rev-vdW-DF2 predicts that Ga4Se3S (P3m1, trigonal) has a theoretical widest gap in the density of states around E_F of 0.697 eV and a theoretical E_gap (HOMO-LUMO) of 0.697 eV. HSE06@PBE gives P_O (next to 2 Al, 1 Ga and 1 In) in InGaAl2O6 (Cm, monoclinic) (substituted fraction x = 1/18) a theoretical widest gap in the density of states around E_F of 1.421 eV, a theoretical E_gap (HOMO-LUMO) of 1.118 eV, a total magnetic moment per cell of 1 μ_B and a highest spin moment of any atom of 0.240 μ_B.